Sn on Si's site near the interface of SiO2 on Si0.75Ge0.25(001) strained to Si, distance to interface 1 = 1.1 Å, in a-SiO2, O coordination number 4 by HISS (remark: one site in one model; a metastable level in HSE06; the same calculation in HSE06 missed its lab check) → transition level above valence band of Si0.75Ge0.25 (-1/-2) 1.00 eV